Calculated properties

We ran GGA-PBEsol on CaCN2 (space group R-3m, No. 166) and found that its CBM effective mass is 0.61 m₀.
When Ru2PtAg (space group P3m1, No. 156) is calculated with GGA-PBEsol, the volume per atom is 15 Å3/atom.
When 15R-ZnS (uniaxially strained by -1.2% along [11-20]) is calculated with mBJ, the CBM effective mass is 0.27 m₀. When unstrained ZnS (hexagonal (C6v)) is measured, the electron mass is 0.28 m_e (single crystal).
We ran PBE+D3(BJ) on Ga4TeSe3 (space group P3m1, No. 156) (uniaxially strained by +0.75% along [1-100]) and found that its CBM effective mass is 0.08 m₀.
When Sb4P3I3 (space group Pm, No. 6) (pressure: 4 GPa) is calculated with MACE-MPA-0 (machine-learned potential), the volume per atom is 28 Å3/atom.
We ran RPBE on gamma′-Pt3Al (uniaxially strained by +1.5% along [110]) and found that its average DOS within approximately ±0.2 eV of the Fermi level is 0.674 states/eV per atom and its average vF is 3.871 10⁵ m/s.
When Mg3ZnO4 (space group Pm-3m, No. 221) (uniaxially strained by +1.2% along [111]) is calculated with rigid-ion Morse (force field), the E_strained − E_unstrained is 1.148 meV per atom and the uniaxial normal stress (compression negative) is 3.279 GPa.
When ScInAl2N4 (space group I-4) (-3% biaxial strain in the (001) plane) is calculated with GGA-PBEsol, the minimum optical phonon frequency ω_min at the Γ point (imaginary modes negative) is 174.0 1/cm, the ε∞ (isotropic average) is 5.981, the directionally averaged long-wavelength refractive index is 2.446 and the birefringence (ne − no) is -0.047.
When CaMn4O9 (space group P4/n) is calculated with PBE+U, the lattice parameter a is 8.558 angstrom and the c lattice constant is 4.865 angstrom.
When InGaAlN3 (space group Cm) (+3% uniaxial strain along [100]) is calculated with GGA-PBE (remark: doubtful), the hole eff. mass (directional harmonic avg.) is 0.435 m₀.
When CaSrO2 (space group P4/mmm, No. 123) is calculated with GGA-PBEsol, the crystallographic density Dx is 4.309 g/cm³, the nearest-neighbor distance averaged over all atoms is 2.485 angstrom, the lattice parameter a is 3.519 angstrom, the c lattice constant is 4.971 angstrom and the mean bond length between the Sr site and its 5 nearest neighbours is 2.487 angstrom.
When rhombohedral Sb (space group R-3m, No. 166) (-1% (0001) biaxial strain) is calculated with r2SCAN+D3(BJ) (remark: doubtful), the average DOS within approximately ±0.2 eV of the Fermi level is 0.107 states/eV per atom.
When rutile MgF2 (space group P42/mnm, No. 136) (pressure: 5 GPa) is calculated with r2SCAN meta-GGA, the melting point is 1773 K. Measurements on MgF2 (P42/mnm) at ambient pressure find a melting point of 1266 °C.
When Mn4Ga3Al (space group Pmmm, No. 47) is calculated with WC, the theoretical VBM–CBM gap is 0.0 eV.
When Cs2InBiF6 (space group Fm-3m, No. 225) is calculated with GGA-PBEsol, the volume per atom is 23 Å3/atom.
We ran PBE+D3(BJ) on ZrPtS4 (space group P2/m, No. 10) (uniaxially strained by -1.5% along [010]) and found that its longest Zr–neighbour distance in the first coordination sphere is 2.545 angstrom and its average strain perpendicular to the loading direction is 0.463 %.